{"formula": "rock-salt LaS", "sg": "Fm-3m", "xc": "r2SCAN meta-GGA", "rigidity modulus [GPa]": 41, "elastic modulus [GPa]": 107}
{"formula": "delta-ferrous selenide", "xc": "r2SCAN+rVV10", "magnetization M [μ_B/atom]": 0.00}
{"formula": "MnCs₂I₄", "sg": "P2₁/m", "xc": "r2SCAN+rVV10", "theoretical band gap Eg [eV]": 3.01}
{"formula": "PbGe₂O₆", "sg": "P3̄1m", "xc": "HSE06 hybrid DFT", "theoretical band gap Eg [eV]": 1.65}
{"formula": "TlBi2O4Cl", "sg": "P4/mmm", "xc": "HSE06 hybrid DFT", "cell volume per atom [Å³/atom]": 16.7}
{"formula": "Cs3Cl3F4", "sg": "I4/mcm", "xc": "r2SCAN meta-GGA", "E_f [eV/atom]": -1.88}
{"formula": "MnNiF₆", "sg": "I4/m", "xc": "r2SCAN+U", "theoretical density [g/cc]": 3.67, "ΔE vs. competing phases [meV/atom]": 23}
{"formula": "Mo₂WCrO₆", "sg": "R3", "xc": "r2SCAN+U", "E_f [eV/atom]": -1.94}
{"formula": "Al₂CaTe₄", "sg": "I422", "xc": "r2SCAN+rVV10", "theoretical density [g/cc]": 4.58, "ΔE vs. competing phases [meV/atom]": 27, "crystal binding energy relative to isolated atoms [eV/atom]": 3.72}
{"formula": "Bi₂Ba₃", "sg": "P3̄m1", "xc": "HSE06 hybrid DFT", "theoretical Eg^dir [eV]": 0.79}
{"formula": "CuNa₂KO₂", "sg": "Pnnm", "xc": "r2SCAN meta-GGA", "theoretical density [g/cc]": 3.09, "crystal binding energy relative to isolated atoms [eV/atom]": 3.33}
{"formula": "K₉C₄N₁₁", "sg": "P1", "xc": "r2SCAN meta-GGA", "magnetization M [μ_B/atom]": 0.00}
{"formula": "BeIrHf", "sg": "P6̄2m", "xc": "r2SCAN meta-GGA", "cell volume per atom [Å³/atom]": 14.1}
{"formula": "Co8H", "sg": "Fm-3m", "xc": "r2SCAN meta-GGA", "maximum local magnetic moment [μ_B]": 2.05, "μ_0M_s [T]": 1.90, "magnitude of the spin polarization at the Fermi level [%]": 67, "magnetic energy difference ΔE = E_other − EFM (lowest-energy other order) [meV per magnetic atom]": 107.6}
{"formula": "AuRbBr₃Cl", "sg": "Pc", "measured": "AuRbBr3Cl (phase not stated): density 4.7 g/cm³ (pycnometry)", "xc": "r2SCAN+rVV10", "theoretical density [g/cc]": 4.95, "crystal binding energy relative to isolated atoms [eV/atom]": 2.68}
{"formula": "CsBaBr3", "sg": "R-3", "xc": "HSEsol", "cell volume per atom [Å³/atom]": 47.5}
{"formula": "ReVF₆", "sg": "R3", "xc": "r2SCAN+U", "E_f [eV/atom]": -2.56}
{"formula": "Co₄MgP₂", "sg": "P4₂/mnm", "xc": "r2SCAN meta-GGA", "maximum local magnetic moment [μ_B]": 0.80, "μ_0M_s [T]": 0.00, "magnitude of the spin polarization at the Fermi level [%]": 0.0, "magnetic energy difference ΔE = E_other − EFM (lowest-energy other order) [meV per magnetic atom]": -21.1}
{"formula": "RbAlGeO4", "sg": "Cc", "xc": "DFT (PBE)", "cell volume per atom [Å³/atom]": 16.6}
{"formula": "TaRbSe₃", "sg": "C2/m", "case": "without spin polarization", "xc": "r2SCAN+rVV10", "cell volume per atom [Å³/atom]": 27.5}
{"formula": "silver copper selenide (AgCuSe)", "sg": "P4/nmm", "xc": "r2SCAN+rVV10", "magnetization M [μ_B/atom]": 0.00}
{"formula": "rubidium hexafluoroplumbate(IV) (Rb₂PbF₆)", "sg": "Cmcm", "xc": "r2SCAN+rVV10", "theoretical density [g/cc]": 5.72, "ΔE vs. competing phases [meV/atom]": 17, "crystal binding energy relative to isolated atoms [eV/atom]": 3.78}
{"formula": "FeErSi", "sg": "P4/nmm", "xc": "DFT (PBE)", "cell volume per atom [Å³/atom]": 17.3}
{"formula": "γ-manganese(III) oxyhydroxide", "xc": "r2SCAN+U", "maximum local magnetic moment [μ_B]": 3.33, "μ_0M_s [T]": 0.00, "magnetic energy difference ΔE = E_other − EFM (lowest-energy other order) [meV per magnetic atom]": -37}